DFT results

When monoclinic MgCdCl2 [C2/m] is calculated with rVV10 (remark: doubtful), the mean electron effective mass is 0.18 electron masses.
When hexagonal Fe6BSi2 [P-62m] is calculated with WC, the calculated band gap is 0.00 eV.
When orthorhombic CaMoN2 [Pmmn] is calculated with GGA-PBEsol, the density of states within about 0.2 eV of the Fermi level is 0.353 states/eV per atom, the shear modulus (Hill average) is 86.79 GPa, the Young's modulus (Hill average) is 220.8 GPa, the Poisson's ratio (Hill average) is 0.272, the longitudinal speed of sound in a polycrystal is 7.101 km/s and the transverse speed of sound in a polycrystal is 3.975 km/s.
When Ir8Ge [I4/mmm] is calculated with PET-OMat-S (machine-learned potential), the volume is 14.6 Å³ per atom.
When trigonal VMo2TaTe8 [P3m1] is calculated with DFT-LDA, the density of states within about 0.4 eV of the Fermi level is 0.435 states/eV per atom, the spin polarisation near the Fermi level is -4.26 % and the largest spin moment on one atom is 0.757 μB.
When GdYP2 [R-3m] (-2.4% biaxial strain in the (0001) plane) is calculated with PET-OMat-S (machine-learned potential), the energy relative to the unstrained cell is 12.00 meV/atom and the mean in-plane stress, positive in tension is -3.530 GPa.
When BaSc2SnO6 [P4/mmm] (on the lattice of BaAl2SnO6) is calculated with optB88-vdW, the density of states within about 0.2 eV of the Fermi level is 0.404 states/eV per atom.
We ran HSE on hexagonal Ti2PSb [P63/mmc] (uniaxial strain ε = -2% along [11-20]) and found that its density of states within about 0.2 eV of the Fermi level is 0.269 states/eV per atom, its energy relative to the unstrained cell is 3.237 meV/atom and its uniaxial stress, positive in tension is -3.007 GPa.
When orthorhombic Hf6Co4Cu5Au [Amm2] (uniaxial strain ε = -0.8% along [001]) is calculated with MS0, the density of states within about 0.4 eV of the Fermi level is 0.712 states/eV per atom.
We ran PBEsol+D3 on monoclinic Mg4Se2I3Br [Cm] (remark: doubtful) and found that its mean electron effective mass is 0.36 electron masses.
We ran DFT-LDA on triclinic C10H24Cu2N4O8 [P-1] (pressure: 8 GPa) (remark: not the ground state) and found that its largest spin moment on one atom is 0.000 μB.
We ran SevenNet-l3i5+D3(BJ) (machine-learned potential) on AgSe2O5 [C2/c] (-3% biaxial strain in the (001) plane) and found that its energy relative to the unstrained cell is 4.024 meV/atom and its mean in-plane stress, positive in tension is -1.446 GPa.
As measured, SrO (rock-salt, Fm-3m) has a refractive index of 1.87 (at 589 nm). We ran GGA-PBEsol on hexagonal SrO [P63/mmc] and found that its onset of strong absorption (10 per μm) is 3.706 eV, its reflectance at 589 nm is 13.03 %, its refractive index at 589 nm is 2.130, its extinction coefficient at 589 nm is 0.000, its refractive index at 193 nm is 1.955 and its extinction coefficient at 193 nm is 0.547.
We ran r2SCAN+D3(BJ) on triclinic C8H7ClO2Ru [P-1] (pressure: 4 GPa) (remark: doubtful) and found that its mean electron effective mass is 2.87 electron masses.
When tetragonal Sr3Ga [P4/mmm] is calculated with vdW-DF3-opt2, the density of states within about 0.2 eV of the Fermi level is 0.994 states/eV per atom.
When tetragonal FePt9Cu2 [P4/mmm] is calculated with GGA-PBEsol, the net magnetic moment is 0.33 μB per atom.
We ran SCAN+rVV10 on trigonal Mg8SSe7 [P3m1] ((0001) in-plane biaxial strain of -4.5%, no out-of-plane cell relaxation) and found that its mean electron effective mass is 0.23 electron masses.
When trigonal PtAl5 [P-3m1] is calculated with PET-OMat-S (machine-learned potential), the volume is 16.1 Å³ per atom.
When tetragonal ScMnNS [P4/mmm] is calculated with r2SCAN+SOC, the calculated band gap is 0.00 eV.
When orthorhombic HRhS2 [Pmn21] (biaxially strained by -0.8% in the (010) plane) is calculated with rev-vdW-DF2, the energy relative to the unstrained cell is 1.127 meV/atom and the mean in-plane stress, positive in tension is -1.410 GPa.
When cubic antiperovskite Ca3GeO [Pm-3m] (+2% biaxial strain in the (001) plane) is calculated with r²SCAN, the energy relative to the unstrained cell is 7.390 meV/atom and the mean in-plane stress, positive in tension is 2.858 GPa.
We ran r²SCAN on orthorhombic MgHg3S2Se2 [Fmm2] and found that its volume is 26.9 Å³ per atom.
When tetragonal PbCoS2 [P4/nmm] (alternating spin-up and spin-down (100) planes) is calculated with r²SCAN, the density of states within about 0.4 eV of the Fermi level is 0.430 states/eV per atom.
When rhombohedral RaSnF6 [R-3] is calculated with GGA-PBEsol, the elastic constant C33 is 101.3 GPa, the elastic constant C44 is 14.73 GPa, the Poisson's ratio (Hill average) is 0.236, the longitudinal speed of sound in a polycrystal is 3.251 km/s, the transverse speed of sound in a polycrystal is 1.911 km/s and the elastic Debye temperature is 253.9 K.
When cubic TiBi [P213] (at the lattice parameters of ZrBi) is calculated with HSE12, the density of states within about 0.2 eV of the Fermi level is 0.432 states/eV per atom, the shear modulus (Hill average) is 9.80 GPa, the Young's modulus (Hill average) is 27.58 GPa, the elastic constant C11 is 82.55 GPa, the elastic constant C12 is 33.43 GPa and the elastic constant C44 is 4.70 GPa.
When hexagonal YScCO [P63mc] is calculated with SevenNet-l3i5 (machine-learned potential), the shear modulus (Hill average) is 58.79 GPa, the Young's modulus (Hill average) is 151.8 GPa, the elastic constant C11 is 192.6 GPa, the elastic constant C12 is 68.25 GPa, the elastic constant C13 is 83.22 GPa and the elastic constant C33 is 244.8 GPa.
We ran vdW-DF-C09 on FeMoSe4Cl [P4/nmm] and found that its density of states within about 0.4 eV of the Fermi level is 0.728 states/eV per atom and its largest spin moment on one atom is 3.055 μB.
We ran GGA-PBEsol on rhombohedral ZnPb2Sn2Te5 [R3m] and found that its calculated band gap is 0.00 eV.
We ran optB88-vdW on orthorhombic TaW5Mo [Fmm2] (biaxially strained by -4.5% in the (001) plane) and found that its calculated band gap is 0.00 eV.
We ran HSEsol on tetragonal PbMoF6 [I4/m] and found that its calculated band gap is 2.15 eV.
We ran HSE06+D3(BJ) on triclinic C16H22Br6F2N2Sn [P-1] (remark: doubtful: the cell isn't fully relaxed) and found that its bulk modulus is 10 GPa.
When Ti3SnO8 [P2] (+1.5% uniaxial strain along [100]) is calculated with r²SCAN, the volume is 10.7 Å³ per atom.